1. orthorhombic Ni6Pd2Sn3Sb in Pmm2, No. 25: LDA (remark: doubtful: it includes the strain energy of another functional's geometry) formation energy -0.21 eV atom⁻¹
2. orthorhombic carbon disulfide in Pbcn, No. 60, at a pressure of 2 GPa: LDA relative enthalpy ΔH vs. the P42/mnm polymorph -13.37 meV per atom
3. tetragonal V5Al4 in I4/mmm, No. 139: MACE-MPA-0 (machine-learned potential) atomic volume 14.1 A^3/atom
4. tetragonal K2MgCl2Br2 in I4/mmm, No. 139: PET-OMat-S (machine-learned potential) K0 20 GPa